First-principles data

Crystal  Symmetry  Case  Method  Result  measured
ordered AlP₀.₈As₀.₂  #82  -  PBEsol  vt (polycrystal) 4.096 km s⁻¹; Debye characteristic temperature from elastic data 492.8 K  -
CrFe₂Co₂Ni₇  #115  -  MACE-MPA-0 (machine-learned potential)  frequency of the lowest Γ-point optical mode (negative values denote imaginary frequencies) 112.0 cm^-1  -
Cs₅Cd₂As₃  #139  -  HSE06  calculated bandgap 0.00 eV  -
SiGeC₄N₈  #215  -  PBEsol+D3(BJ)  calculated bandgap 4.36 eV  -
HfTiCSi  #160  +4.5% biaxial strain parallel to (0001)  PBEsol  DOS near EF (about ±0.2 eV) 0.464 states/eV per atom; average Fermi velocity 4.246 10⁵ m/s  -
RbAgO  #139  -1.5% biaxial strain parallel to (100)  PBEsol  calculated direct gap Eg,dir 1.490 eV  -
NbTiMoN3  Amm2  -0.8% biaxial strain in the (001) plane  LDA  V/N 9.7 Å^3/atom  -
Cd₂GeSiN₄  #7  -  PBE  crystal density 6.162 g cm⁻³; ⟨dNN⟩ 1.918 angstrom; unit cell dimension a 5.400 angstrom; lattice constant b 6.863 angstrom; lattice parameter c 5.549 angstrom; ∠(a, c) of the conventional cell 90.03 °  -
Cu₃NiAl₄  #146  -  PW91  DOS near EF (about ±0.2 eV) 0.255 states/eV per atom  -
AuCu₅Sn₆  #12  +3% biaxial strain parallel to (010)  PBE  maximum distance from Cu to its first-shell neighbors 2.843 angstrom; relative change in the (010) interplanar spacing -3.197 %  -
Ge4SSe2Te  Pm  -2.25% uniaxial strain along [010]  B3PW91  calculated direct gap Eg,dir 1.747 eV  -
Ni₈CN  #225  constrained to the Fe₈CN lattice  PBE  DOS near EF (about ±0.2 eV) 1.633 states/eV per atom; DOS spin polarization near EF -52.21 %; maximum site-projected spin moment 0.720 μB  -
fluorite-type PtGa2  Fm-3m  -  PBE  ⟨dNN⟩ 2.603 angstrom; unit cell dimension a 6.011 angstrom; average nearest-neighbor distance at the 4-coordinate Ga site 2.603 angstrom  a = 5.923 Å (cubic)
RbGaH₄  #119  -  MACE-MPA-0+D3(BJ) (machine-learned potential)  V/N 16.6 Å^3/atom  -
ordered Sn₀.₅Ge₀.₅S₂  #65  -  MACE-MPA-0 (machine-learned potential)  frequency of the lowest Γ-point optical mode (negative values denote imaginary frequencies) -68.73 cm^-1  -
ZrRuPtSi₂  #119  -  MS2  E_f -0.82 eV atom⁻¹  -